DFT results

- orthorhombic MgLa₃Al (space group No. 63), (001) slab, film thickness 8.2 Å: r²SCAN+D3(BJ)+SOC near-Fermi-level density of states (DOS, window half-width ≈ 0.2 eV) 0.997 states/eV per atom
- tetragonal Ti₅WCo₄ (space group No. 123): PET-OMat-S (machine-learned potential) V/N 14 Å³ per atom
- trigonal La₂Rh₃PdSn₂ (space group No. 156), substitutional aluminum on the tin site (next to 3 Pd and 3 Rh), site fraction 1/8: OFR2 near-Fermi-level density of states (DOS, window half-width ≈ 0.4 eV) 0.595 states/eV per atom
- Heusler GdAu₂In, (110) slab, film thickness 9.8 Å: DFT-PBEsol near-Fermi-level density of states (DOS, window half-width ≈ 0.2 eV) 0.746 states/eV per atom, DOS spin polarization near E_F -25.73 %, largest local spin magnetic moment μ_spin 6.962 μB
- hexagonal La₃IrNi₂Sn₃ (space group No. 189), (10-10) slab, film thickness 12.8 Å: DFT-HSE06 workfunction 2.6 eV
- rhombohedral lanthanum gallate, substitutional neodymium on the lanthanum site, site fraction 1/6: DFT-PBEsol ΔE_sub 0.5 eV
- orthorhombic PdIn₂ (space group No. 70), (010) slab, film thickness 7.4 Å: DFT-HSE06 workfunction 4.2 eV
- monoclinic ordered Ga₀.₆Al₀.₄P (space group No. 5), (100) slab, film thickness 17.2 Å: HLE16 ionization potential 5.9 eV
- monoclinic Mg₂Au₃Ag₄ (space group No. 12): DFT-r2SCAN lattice parameter along the a axis 9.394 Å, b 4.096 Å, unit-cell parameter c 8.667 Å, volumetric mass density 11.39 g cm⁻³, mean nearest-neighbour distance 2.846 Å, β angle of the conventional unit cell 110.6 degrees
- TiBiAl2O6 (space group R3), neutral O vacancy (site 2 of 2), 40-atom cell: DFT-r2SCAN (remark: doubtful: the cells may differ in a second way, such as a distortion that only some of them made, so their differences needn't come from the stated change) near-Fermi-level density of states (DOS, window half-width ≈ 0.4 eV) 0.058 states/eV per atom
- Y3Ag3Al8 (space group C2/m), Si substituting for Al (5-fold site), 1 in 16: optB88-vdW (remark: doubtful: it includes the strain energy of another functional's geometry) ΔE_sub 0.4 eV
- rhombohedral Ca₂Rh₃P (space group No. 166), substitutional palladium on the rhodium site, site fraction 1/12: HSE03 near-Fermi-level density of states (DOS, window half-width ≈ 0.4 eV) 0.371 states/eV per atom